Simulation summary

Q: What does TM give for ordered Ba0.5Sr0.25Ca0.25Te [P2/m, #10]?
A: The hole effective mass (harmonic mean over directions) is 0.389 m_e.

Q: What does r2SCAN give for ordered PbSe0.8Te0.2 [Immm, #71]?
A: The a is 4.416 angstrom, the unit cell dimension b is 6.267 angstrom, the c is 22.09 angstrom, the calculated density is 8.037 g/cc, the mean NN distance is 3.090 angstrom and the minimum interatomic distance is 3.069 angstrom.

Task: estimate the optB86b-vdW result for Mo3 Ta2 [R-3m, #166].
Answer: calculated energy gap 0.00 eV

Q: What does PBEsol give for Co3 Cu1 Sc4 [P4/mmm, #123]?
A: The magnetization M is 0.02 μ_B/atom.

Q: What does N12 give for K2MnI2Cl4 [I4/mmm]?
A: The magnetization M is 0.33 μ_B/atom.

Q: What does optPBE-vdW give for the (010) facet of Rh1 Y6 Zn5 [Cmmm, #65] (14.8 Å thick film)?
A: The workfunction is 3.66 eV.

Q: What does r²SCAN+rVV10 give for In_{Ga} (next to 4 As) in Al3 As2 Ga3 P4 [P-4m2, #115] (sublattice concentration 1/12)?
A: The ΔE_sub is 0.41 eV.

Q: What does r2SCAN give for Mg3 Ru1 Sc4 [P4/mmm, #123]?
A: The a is 3.250 angstrom and the c is 16.51 angstrom.

Q: What does PBEsol give for Hg_{Tl} in Tl1 Y3 [R-3m, #166] ((111)-oriented, in-plane biaxial strain of +0.75%, 1 of 9 sites doped)?
A: The a is 6.816 angstrom, the c is 8.236 angstrom, the average nearest-neighbor distance at the 12-coordinate dopant site is 3.376 angstrom and the ΔV/V (per-atom volumes) is -0.185 %.

Task: estimate the LDA+U result for an ultrathin sheet of Bi2 F8 Ni1.
Answer: largest on-site spin moment 1.792 Bohr magnetons

Task: estimate the r²SCAN+D3(BJ) result for neutral N_{C} in Ag1 C1 N1 O1 [Cmcm, #63] (32 atoms per supercell, pure elements as reference).
Answer: defect formation energy 1.30 eV

Task: estimate the r2SCAN result for the (010) facet of Ba2 O6 Sr1 Ta1 [C2/m, #12] (12.1 Å thick film).
Answer: mean NN distance 2.160 angstrom, vertical distance between the film's topmost and bottommost nuclei 11.28 angstrom and minimum interatomic distance 1.885 angstrom